rhombohedral TmMgPd2H3 in R-3m was studied in r2SCAN, where its volumetric mass density equals 8.46 g/cc and its N(EF) equals 0.243 per eV per atom.
CuMnF4 in P1 was studied in r²SCAN+U, where its volumetric mass density equals 4.31 g/cc and its energy relative to the most stable decomposition products equals 36 meV/atom.
rhombohedral Y2Ir5B2 in R-3m was studied in PBE, where its volumetric mass density equals 14.11 g/cc, its energy relative to the most stable decomposition products equals -20 meV/atom, its cohesive energy of the solid equals 7.14 eV per atom and its N(EF) equals 0.38 per eV per atom.
Within r²SCAN+rVV10, tetragonal KFeO2 in I-42d is found to have a volumetric mass density of 3.45 g/cc and a cohesive energy of the solid of 4.71 eV per atom.